DFT-HSE06 run on intermetallic TiW2Mn (F-43m, no. 216) (remark: doubtful: it includes the strain energy of another functional's geometry) finished: formation energy = 0.41 eV/atom
DFT (LDA) run on Sr3Zn6Ga3PbGe2 (Fmm2, no. 42) (remark: doubtful: it includes the strain energy of another functional's geometry) finished: formation energy = -0.37 eV/atom
r2SCAN+SOC run on RbTlI2 (rubidium thallium iodide) (R-3m, no. 166) (remark: doubtful: it includes the strain energy of another functional's geometry) finished: formation energy = -1.31 eV/atom
SOGGA run on ordered Mg0.5Cd0.5S (Cm, no. 8) finished: formation energy = -0.96 eV/atom